First-principles data

Within r2SCAN meta-GGA, cubic Laves phase Pd2Sr is found to have a density ρ of 8.23 g/cm3, an energy relative to competing phases of -63 meV/atom, an atomization energy per atom of 3.99 eV atom⁻¹ and an electronic density of states at the Fermi level N(EF) of 0.32 per eV per atom. Experiment gives Pd2Sr (Fd-3m) a density of 8.474 g/cm³ (Cu2Mg type (C15)).

BiSb3Te3 (space group R3m) was studied in r²SCAN+rVV10, where its density ρ equals 6.90 g/cm3, its energy relative to competing phases equals 13 meV/atom and its atomization energy per atom equals 2.77 eV atom⁻¹.

Within r²SCAN+U, cubic AlScCa3Si3O12 (space group Ia-3, #206) is found to have a compression modulus of 157 GPa.

Within r2SCAN meta-GGA, cubic Rh2Zr4N (space group Fd-3m, #227) is found to have a formation energy per atom of -1.11 eV atom⁻¹.